Computed values

Compound  Symmetry  System  Method  Ionization potential [eV]
H6 Na2 O6 Pt1  P-3, trigonal  two-dimensional crystal, layer count 2  vdW-DF-cx  4.8